- α-cristobalite SiO2(101) with 4.9 single silanols per nm², band of the antisymmetric deformation of CH3 bonded to N (the lower in wavenumber of 2 such; one mode per cell) at the reacting site before the step O-Hf(NEtMe)(OH)2* + H2O → O-Hf(OH)3* + HNEtMe (earlier: Hf(NEtMe)4 binds at O-H and loses NEtMe as HNEtMe, then H2O replaces the grafted group's NEtMe with OH, releasing HNEtMe (twice)), 1.6 nm² cell: DFT-PBEsol (remark: not checked against measurements) infrared intensity (per cell, field normal to the surface) 1.8 km/mol
- clean Si(100)-p(2×2) with buckled dimers, band of the Hf-N stretch of N bonded to two C and Hf (mixed with the rock of CH3 bonded to N; symmetric N-C stretch of CH3 bonded to N; the higher in wavenumber of 2 such; one mode per cell) at the reacting site after the step HfCp(NMe2)3 → Hf(C5H5)(NMe2)2* + NMe2*, 1.2 nm² cell: DFT-PBEsol (remark: not checked against measurements; the product may have lower forms) infrared intensity (per cell, field normal to the surface) 2.4 km/mol
- β-Si3N4(0001) with 6.0 NH2 and 6.0 NH per nm², band of the bend of NH bonded to two Si (the lower in wavenumber of 2 such; one mode per cell) at the reacting site after the step N-H* + SiHCl3 → N-SiHCl2* + HCl, 1.5 nm² cell: DFT-PBEsol (remark: not checked against measurements; the product may have lower forms; rough, from few k-points) infrared intensity (per cell, summed over both in-plane directions) 130 km/mol